We ran GW (G₀W₀@PBEsol) on LiGaO2 [P4/mmm] (+1.6% uniaxial strain along [001], other dimensions held) and found that its calculated band gap is 3.1 eV. Experimentally, unstrained LiGaO2 (Pna21) has a band gap of 5.2 eV.
When SeSnTe [P6$_3$mc] (at 1 GPa) is calculated with LDA, the calculated band gap is 0.0 eV.